CH3C(CH3)NC(CH3)N adsorbed on NiAl(110) exposing both Al and Ni atoms | rev-vdW-DF2 | shortest bond from adsorbate N to surface Al: 1.88 Å | shortest bond from adsorbate C to surface Ni: 2.10 Å | shortest bond from adsorbate N to surface Ni: 1.95 Å | longest C-C bond length within the adsorbate: 1.51 Å | longest C-N bond length within the adsorbate: 1.43 Å